Simulation summary

With HISS, we obtain for an O vacancy in the near-interface region of a SiO₂/Si₃N₄ heterostructure (distance to interface 2 = 5.2 Å, in a-SiO₂, Si coordination number 2) (remark: one site in one model; not converged with the cell's size; the same calculation in HSE06 missed its lab check) a thermodynamic charge-state transition energy (+2/0) measured from the valence band top of amorphous Si₃N₄ of 0.92 eV.

Calculations on an N vacancy near the interface of amorphous Al2O3 on amorphous Si3N4 (0.2 Å into the amorphous Si3N4 from interface 2, at a site bonded to 2 Al + 2 Si) with HSE06 (remark: one site in one model; this method missed its lab check) yield a thermodynamic charge-state transition energy (0/-1) measured from the valence band top of amorphous Si₃N₄ of 2.22 eV, an Ec − E(0/-1), amorphous Si₃N₄ of 2.22 eV, a thermodynamic charge-state transition energy (0/-1) measured from the valence band top of amorphous Al₂O₃ of 4.36 eV and an Ec − E(0/-1), amorphous Al₂O₃ of 1.08 eV.